First-principles data

When Pr2Cu2O5 (#55) is calculated with r2SCAN+U (remark: 4f moments left out), the largest site-resolved magnetic moment is 0.60 μ_B, the saturation magnetic polarisation J_s is 0.00 T and the energetic preference for ferromagnetism over the lowest-lying alternative ordering is -130 meV per magnetic atom.

We ran DFT (r2SCAN) on SrOs3RhB4 (#7) (remark: the magnetic order is undecided) and found that its largest site-resolved magnetic moment is 0.07 μ_B, its saturation magnetic polarisation J_s is 0.03 T, its modulus of the electron spin polarization P(E_F) is 1 % and its energetic preference for ferromagnetism over the lowest-lying alternative ordering is 0.0 meV per magnetic atom.

When NiCr4Te4 (P-43m) is calculated with DFT (r2SCAN), the largest site-resolved magnetic moment is 3.71 μ_B, the saturation magnetic polarisation J_s is 0.94 T, the modulus of the electron spin polarization P(E_F) is 96 % and the energetic preference for ferromagnetism over the lowest-lying alternative ordering is 62 meV per magnetic atom.

When MnAlSi (#15) is calculated with r2SCAN+rVV10, the largest site-resolved magnetic moment is 1.55 μ_B, the saturation magnetic polarisation J_s is 0.00 T and the energetic preference for ferromagnetism over the lowest-lying alternative ordering is -228.4 meV per magnetic atom.

We ran r2SCAN+U on Zn2CrTa2O8 (#2) and found that its largest site-resolved magnetic moment is 3.07 μ_B, its saturation magnetic polarisation J_s is 0.00 T and its energetic preference for ferromagnetism over the lowest-lying alternative ordering is -27 meV per magnetic atom.

We ran DFT (r2SCAN) on MnIn (P4/mmm) and found that its largest site-resolved magnetic moment is 3.84 μ_B, its saturation magnetic polarisation J_s is 0.00 T, its modulus of the electron spin polarization P(E_F) is 0.00 % and its energetic preference for ferromagnetism over the lowest-lying alternative ordering is -77 meV per magnetic atom.

When AlV4Se8 (#216) is calculated with DFT (r2SCAN), the largest site-resolved magnetic moment is 1.73 μ_B, the saturation magnetic polarisation J_s is 0.30 T and the energetic preference for ferromagnetism over the lowest-lying alternative ordering is 10.5 meV per magnetic atom.

When CrVO2(OH)2 (#12) is calculated with r2SCAN+U+rVV10, the largest site-resolved magnetic moment is 2.42 μ_B, the saturation magnetic polarisation J_s is 0.00 T and the energetic preference for ferromagnetism over the lowest-lying alternative ordering is -4 meV per magnetic atom.

We ran DFT (r2SCAN) on CsCo2S2 (I4/mmm) (remark: the magnetic order is undecided) and found that its largest site-resolved magnetic moment is 2.22 μ_B, its saturation magnetic polarisation J_s is 0.00 T, its modulus of the electron spin polarization P(E_F) is 0.00 % and its energetic preference for ferromagnetism over the lowest-lying alternative ordering is 0.0 meV per magnetic atom.

When PaUTi (#194) is calculated with DFT (r2SCAN), the largest site-resolved magnetic moment is 1.31 μ_B, the saturation magnetic polarisation J_s is 0.00 T, the modulus of the electron spin polarization P(E_F) is 0.00 % and the energetic preference for ferromagnetism over the lowest-lying alternative ordering is -73 meV per magnetic atom.

We ran DFT (r2SCAN) on VNiAs (Pnma) and found that its largest site-resolved magnetic moment is 1.80 μ_B, its saturation magnetic polarisation J_s is 0.00 T, its modulus of the electron spin polarization P(E_F) is 0.00 % and its energetic preference for ferromagnetism over the lowest-lying alternative ordering is -71 meV per magnetic atom.

We ran DFT (r2SCAN) on CoFe2Te3 (#59) and found that its largest site-resolved magnetic moment is 3.15 μ_B, its saturation magnetic polarisation J_s is 0.00 T and its energetic preference for ferromagnetism over the lowest-lying alternative ordering is -85 meV per magnetic atom.

We ran DFT (r2SCAN) on La2Tm6CP6 (#225) (remark: 4f moments left out) and found that its largest site-resolved magnetic moment is 0.02 μ_B and its modulus of the electron spin polarization P(E_F) is 6 %.

When Co2AlB2 (#65) is calculated with DFT (r2SCAN), the largest site-resolved magnetic moment is 0.54 μ_B, the saturation magnetic polarisation J_s is 0.00 T, the modulus of the electron spin polarization P(E_F) is 0.00 % and the energetic preference for ferromagnetism over the lowest-lying alternative ordering is -7 meV per magnetic atom.

When CuNiO2 (Cmmm) is calculated with r2SCAN+U, the largest site-resolved magnetic moment is 1.65 μ_B and the saturation magnetic polarisation J_s is 0.00 T.

When Mn2TaAl (#225) is calculated with DFT (r2SCAN), the largest site-resolved magnetic moment is 2.97 μ_B, the saturation magnetic polarisation J_s is 0.92 T, the modulus of the electron spin polarization P(E_F) is 7 % and the energetic preference for ferromagnetism over the lowest-lying alternative ordering is 108 meV per magnetic atom.